Mg-doped BP (F-43m, 6.7×10²⁰ cm⁻³, 1.56% of B sites substituted) (periodic charge-neutral doping, pristine r2SCAN lattice constants, SOC not included) was studied in LAK on r2SCAN geometries (remark: not checked against measurements; its carriers are neither clearly free nor bound; the valence band edge is ill-defined), where its theoretical mean in-gap impurity-band position ⟨EIB⟩ − E_VBM equals 0.09 eV, its theoretical low-energy edge of the impurity band in the forbidden gap, measured from the VB top equals -0.06 eV, its theoretical upper edge of the in-gap impurity band relative to the VBM equals 0.29 eV, its electron filling of the in-gap dopant band equals 76 %, its Mg character of the in-gap impurity band equals 4 % and its weight of the in-gap impurity band on the neighbors of Mg equals 30 %.